First-principles data

We ran B2GP-PLYP-D3(BJ)//ωB97X-D3(BJ) on the loss of O⁻ from GaOF on gas-phase electron attachment to leave neutral GaF (remark: not checked against measurements) and found that its thermochemical threshold energy at 0 K is 1.52 eV.
When the gas-phase ion-pair formation e⁻ + ZnEt(SMe) → Zn(SMe)⁻ + C2H5⁺ + e⁻ is calculated with ωB97M-V//ωB97X-D3(BJ) (remark: not checked against measurements), the thermochemical threshold energy at 0 K is 9.16 eV.
When O-atom loss on electron ionization of gaseous CrOCl₃ (products: CrCl₃⁺ + O + 2 e⁻) is calculated with ωB97M-V//ωB97X-D3(BJ) (remark: not checked against measurements; unsure, as CCSD(T) disagrees), the thermochemical threshold energy at 0 K is 13.99 eV.
We ran CCSD(T)//ωB97X-D3(BJ) on electron-impact ion-pair formation from gas-phase GaH₂Cl giving GaH₂⁺ and Cl⁻ (remark: not checked against measurements) and found that its thermochemical threshold energy at 0 K is 8.04 eV.
We ran ωB97M-V//ωB97X-D3(BJ) on the gas-phase dissociative ionization e⁻ + CuCl(CNMe) → Cu(CNMe) + Cl⁺ + 2 e⁻ (CNMe: methyl isocyanide) (remark: not checked against measurements) and found that its thermochemical threshold energy at 0 K is 18.25 eV.
When the gas-phase dissociative ionization e⁻ + LaEtCl2 → LaCl2 + C2H5⁺ + 2 e⁻ is calculated with r2SCAN-D4//ωB97X-D3(BJ) (remark: not checked against measurements), the thermochemical threshold energy at 0 K is 10.79 eV.
When the gas-phase dissociative electron attachment e⁻ + In(iPr-fmd)2 → In(iPr-fmd) + iPr-fmd⁻ (iPr-fmd: N,N'-diisopropylformamidinato) is calculated with PBE0-D3(BJ)//ωB97X-D3(BJ) (remark: not checked against measurements), the thermochemical threshold energy at 0 K is -0.37 eV.
We ran ωB97M-V//ωB97X-D3(BJ) on the gas-phase ion-pair formation e⁻ + ZnEt(SH) → Zn(SH)⁻ + C2H5⁺ + e⁻ (remark: not checked against measurements) and found that its thermochemical threshold energy at 0 K is 9.12 eV.